Within DSH, InSe (space group C2/m) is found to have a theoretical bandgap energy of 2.07 eV. In the lab, InSe (γ) shows a band gap of 1.25 eV (direct, bulk).

Ta4Nb4NiPd3 (space group I4mm) was studied in MACE-MPA-0 (machine-learned potential), where its G<sub>VRH</sub> equals 67.69 GPa, its VRH-averaged elastic modulus E equals 182.0 GPa, its largest normal-mode wavenumber at the simulation cell's Brillouin-zone center equals 215.2 cm-1, its energy relative to the composition-weighted average of TaNbPd and TaNbNi in their P4/nmm forms equals 18.07 meV/atom, its Poisson's ratio ν<sub>H</sub> in the Hill approximation equals 0.345 and its isotropic aggregate V<sub>P</sub> equals 4.840 km/s.